Measurements on Cu3VSe4 (P-43m) find a = 5.569 Å (sulvanite type). According to DFT (r2SCAN), Cu3VSe4 (P-43m) has a lattice constant a of 5.585 Å, a density of 5.314 g/cm³, a mean distance to the nearest neighbour of 2.366 Å and a mean distance from Se to its 4 nearest neighbours of 2.384 Å.

At the DFT-PBEsol level, the (0 0 1) surface of NaErCl4 (P2/c) (10.2 Å film) shows an ionization potential of 7.35 eV.

At the DFT (r2SCAN) level, the (110) surface of MgGeN2 (I-42d) (5.0 Å film) shows an electron affinity of 3.42 eV.

According to hybrid DFT (HSE06), Ga6AsSb5 (R3) has a calculated widest gap near the Fermi level of 0.505 eV and a calculated gap between filled and empty levels of 0.505 eV.

At the r2SCAN+SOC level, Hf4ZnGaN2 (P-6m2) shows a density of states within about 0.4 eV of the Fermi level of 0.293 states/eV per atom.

According to DFT (LDA), a neutral H interstitial defect in Y5SbBi4 (Immm) (30-atom cell) has a density of states within about 0.4 eV of the Fermi level of 0.211 states/eV per atom.

According to r2SCAN+D3(BJ), Al substituting for Pd in PdNb2S4Se2 (C2/m) (1 in 5) has a density of states within about 0.4 eV of the Fermi level of 0.154 states/eV per atom.

At the MACE-MPA-0 (machine-learned potential) level, the (1 0 0) surface of RbO4I (I4_1/a) (9.0 Å film) shows a surface energy of 0.27 J/m2.

At the DFT-PBEsol level, Ba2PdSe (R-3m) shows a hole mass (harmonic mean over directions) of 0.332 m_e, a shear modulus (Hill average) of 17.75 GPa, a Young's modulus (Hill average) of 45.55 GPa, an elastic constant C11 of 56.84 GPa and an elastic constant C12 of 20.30 GPa.

According to DFT (r2SCAN), a sheet of CdSn7O8 (Pmm2) (2 layers) (remark: doubtful) has an electron affinity of 4.42 eV.

At the hybrid DFT (HSE06) level, NbRu5Si4 (P4/mmm) (remark: doubtful) shows a density of states within about 0.2 eV of the Fermi level of 0.268 states/eV per atom.

According to DFT (LDA), YMn4Si2 (Cmmm) has a density of states within about 0.2 eV of the Fermi level of 0.656 states/eV per atom.

According to PBEsol+DMFT, Co3Tl2O8 (C2/m) has a calculated band gap of 0.00 eV.

At the DFT-PBEsol level, quaternary Heusler MnRhCoSn (F-43m) shows a density of states within about 0.2 eV of the Fermi level of 0.280 states/eV per atom, a mean Fermi velocity of 6.268 10⁵ m/s, a spin polarisation near the Fermi level of 81.60 % and a largest spin moment on one atom of 3.488 μB.

According to hybrid DFT (HSE06), the (1 1 0) surface of Zr3Pd5 (P4/mmm) (7.3 Å film) has a calculated band gap of 0.00 eV.

According to PBEsol+DMFT, the (1 0 0) surface of SmNi2Sb2 (P4/nmm) (4.4 Å film) (remark: not the ground state) has a largest lasting moment of a d shell in the paramagnet of 0.086 μB, a largest instantaneous moment of a d shell of 0.990 μB and a mass enhancement of the quasiparticles of 1.250.

At the WC level, LuAu3 (Pmmn) shows a volume of 18.7 Å³/atom.

According to vdW-DF-C09, a Se-for-S substitution (site 1 of 3) in a sheet of FeNb2S6 (1 in 18) has a density of states within about 0.4 eV of the Fermi level of 0.419 states/eV per atom, a spin polarisation near the Fermi level of -57.50 %, a net spin moment of the cell of 6.351 μB and a largest spin moment on one atom of 2.194 μB.

At the DFT (r2SCAN) level, a neutral Cu interstitial defect in US2O9 (P-1) (24-atom cell) shows a net spin moment of the cell of 1 μB and a largest spin moment on one atom of 0.584 μB.

At the GAM level, the (100) surface of Al3B2As5 (Imm2) (3.7 Å film) shows an electron affinity of 3.78 eV.

According to DFT (LDA), a sheet of HfSnSSe3 (Pm) (3 layers) has a work function of 6.20 eV.

According to DFT (r2SCAN), the (1 0 0) surface of SrIr2Si2 (P4/nmm) (6.2 Å film) has a calculated band gap of 0.00 eV.

At the DFT (r2SCAN) level, Cr substituting for Ru in B20 RuGe (P213) (1 in 16) shows a lattice constant a of 4.855 Å, a mean distance from the doped site to its 13 nearest neighbours of 2.768 Å and a change in volume per atom of 0.035 %.

At the DFT-PBEsol level, a neutral vacant Ca site (3-fold site) in Ca5SbP2 (I4/mcm) (32-atom cell) shows a density of states within about 0.4 eV of the Fermi level of 0.233 states/eV per atom.